compound, space group, case, method, remark, result
a-GaZnO (Ga:Zn = 1:2), -, "O atom (bonded to 1 Ga and 2 Zn; to 1 Ga and 3 Zn without the defect; 3.08 Å from the defect) at an O vacancy (charge +2; the missing O was bonded to 2 Ga and 2 Zn; nearest metals Ga at 2.1 Å, Zn at 2.4 Å, Zn at 2.8 Å, Ga at 3.0 Å and Zn at 3.4 Å)", r2SCAN, such values missed their lab check; a learned potential made the glass; includes a lasting rearrangement of the glass, ¹⁷O quadrupole coupling C_Q (eQV_zz/h) 2.91 MHz; quadrupole asymmetry parameter η 0.77
TiC, Fm-3m, "Mn solute, rich limits from the elemental reference phases or the onset of spontaneous vacancy formation, neglecting secondary compound phases", RPBE on r2SCAN geometries, the same calculation in r2SCAN missed its lab check; this route is in doubt, "Ti-rich equilibrium activation enthalpy of diffusion via V_C, with its most stable site as the zero of energy 4.53 eV; activation energy for C-vacancy-mediated diffusion at equilibrium under C-rich conditions, referenced to the most stable site 6.03 eV"
an isolated pair of neutral Al and I atoms, -, "lowest electronic state found, relative to the separate atoms", scalar-relativistic ωB97M-V, not checked against measurements, energy relative to the separated atoms at R = 0.6 Å 772.7 eV; energy relative to the separated atoms at R = 0.7 Å 476.2 eV; energy relative to the separated atoms at R = 0.8 Å 293.7 eV; energy relative to the separated atoms at R = 0.9 Å 186.1 eV; energy relative to the separated atoms at R = 1 Å 122.4 eV; energy relative to the separated atoms at R = 1.1 Å 83.12 eV
an isolated pair of neutral S and W atoms, -, "lowest electronic state found, relative to the separate atoms", scalar-relativistic ωB97M-V, "not checked against measurements; lacks spin-orbit coupling, which matters here", energy relative to the separated atoms at R = 0.9 Å 199.7 eV; energy relative to the separated atoms at R = 1 Å 124.3 eV; energy relative to the separated atoms at R = 1.1 Å 79.02 eV; energy relative to the separated atoms at R = 1.2 Å 50.12 eV; energy relative to the separated atoms at R = 1.3 Å 30.01 eV; energy relative to the separated atoms at R = 1.4 Å 16.84 eV
fluorite-type CoSi2, Fm-3m, In-on-Co substitution (In_Co), PBEsol, not checked against measurements, formation energy relative to the unstrained crystal at -1.5% hydrostatic volume strain 340 meV; formation energy relative to the unstrained crystal at +1.5% hydrostatic volume strain -332 meV; formation energy shift under -2% in-plane biaxial strain on (001) 318 meV; formation energy shift under +2% in-plane biaxial strain on (001) -390 meV; ΔEf at -1% strain under uniaxial stress along [100] 50 meV; ΔEf at +1% strain under uniaxial stress along [100] -57 meV
zinc-blende GaSb, F-43m, "P-on-Ga substitution (P_Ga), neutral charge state", HSE06 (partly with r2SCAN force constants) + T-matrix and Boltzmann transport, "the same calculation in r2SCAN missed its lab check; rough, as its electronic state depends on the k-points; the force constants are rough", defect concentration at which κ_latt(300 K) is 10% below its defect-free value 6.6e+17 cm^-3; defect concentration at which κ_latt(300 K) is 50% below its defect-free value 2.1e+19 cm^-3
"ytterbium-doped ZrO2 in the polar Pca2_1 phase, Yb on 12.5% of cation sites with compensating V_O on 3.12% of O sites", -, "at zero stress, single quasirandom Zr28Yb4O62 supercell without domain walls, tensor axes: 1 long axis, 3 along P (P = 0 in fluorite)", LDA, "not checked against measurements; the polar phase is strongly distorted; uncertain, as one strain is very soft; functionals disagree widely; the atoms moved further after the cell was relaxed, which leaves some stress", 33 component of the piezoelectric strain tensor d 2.7 pm/V
the reaction CH3N(C)CH2CH(CH2)O* → CH3N(C)CH2CHCH2* + O* on Ni(111), -, -, optB88-vdW//rev-vdW-DF2, the same calculation in rev-vdW-DF2 missed its lab check, activation barrier relative to the adsorbed reactant 0.42 eV
the reaction CH* → C* + H* on Cu(111), -, -, optB88-vdW//rev-vdW-DF2, the same calculation in rev-vdW-DF2 missed its lab check, activation barrier relative to the adsorbed reactant 1.94 eV
bare Ta(110) surface, -, "reaction HfCl4 → HfCl2* + Cl* + Cl* (in which further bonds part too), cell footprint 1.23 nm²", r2SCAN+rVV10, not checked against measurements; other bonds change too, "reaction energy with the products still adsorbed and the surface annealed, referenced to the separated reactants -3.80 eV"
a-InGaO (In:Ga = 1:2), -, "Ga atom (neighbours O at 1.79, 1.86, 1.86 and 1.89 Å; nearest metal Ga at 3.10 Å; 3.91 Å from the defect) at an O vacancy (charge +1; the missing O was bonded to 3 Ga; nearest metals Ga at 1.6 Å, Ga at 1.9 Å, Ga at 2.2 Å, In at 3.2 Å and Ga at 3.7 Å)", r2SCAN, a learned potential made the glass; this form is never the stable one in HSE06, s contribution to the local spin moment in the PAW sphere 0.004 electrons; p-orbital spin population in the atom's PAW sphere 0.004 electrons; l = 2 spin population in the atom's PAW augmentation sphere 0.001 electrons
Ag, Fm-3m, "self-supporting film (orientation (111), thickness 3.08 nm), thickness 13 ML, temperature 300 K, current direction [10-1]", RPBE on rescaled r2SCAN geometries, not checked against measurements, ballistic conductance per unit width for a Fermi level shift of -0.2 eV 34.0 G₀/nm; ballistic conductance per unit width for a Fermi level shift of -0.1 eV 34.3 G₀/nm; ballistic conductance per unit width for a Fermi level shift of +0.1 eV 35.0 G₀/nm; ballistic conductance per unit width for a Fermi level shift of +0.2 eV 35.3 G₀/nm
the reaction TaH* → Ta* + H* on Si-terminated TaSi2(10-12), -, -, r2SCAN+rVV10//rev-vdW-DF2, the same calculation in rev-vdW-DF2 missed its lab check; the surface itself rearranges, activation barrier relative to the adsorbed reactant 0.54 eV
hydroxylated (-111)-oriented monoclinic HfO2 surface with 2.3 × 10¹⁴ terminal and 2.3 × 10¹⁴ bridging OH per cm², -, "band of the O-H stretch of OH bonded to two Hf (one mode per cell) at the reacting site after the step OH* + EtSH → SEt* + H2O, cell covering 1.3 square nanometres", r2SCAN+rVV10, such values missed their lab check in r2SCAN+rVV10; the product may have lower forms, harmonic normal-mode frequency 3782 1/cm; fundamental frequency in the Morse oscillator model 3595 1/cm; harmonic frequency with H replaced by D 2753 1/cm
"stack of ZrO2 (monoclinic, (010) orientation) between TiN(001) electrodes with its oxygen content raised by 5.5 atoms/nm²", -, Zr atom (bonded to 6 O at 2.00 to 2.46 Å and 1 Cl at 2.47 Å; bonded to the added Cl; 3.4 Å into the monoclinic ZrO2(010) from the electrode's outer plane) at Cl on O's site (2.1 Å into the monoclinic ZrO2(010) from the electrode's outer plane) in a stack, PBEsol ΔSCF on r2SCAN geometries, "atoms' shifts narrowly missed their lab check; one small model of the interface; a final state screened by an electron from the metal, up to 1 eV under the poorly screened one; the oxide's binding energies are probably too high", Fermi-referenced Zr 3d binding energy of the solid minus the vacuum-referenced value for ZrF4 gas -9.05 eV
H interstitial defect in amorphous InGaZnO4, -, -, DD-PBE0, "a learned potential made the glass; not checked against measurements; leaves out levels buried in the valence band; some of its traps are shallow in r2SCAN, and may ionise in a larger cell", "standard deviation over sites of the filled Kohn-Sham defect level (charge -1, as a hydroxyl beside two trapped electrons) 0.54 eV"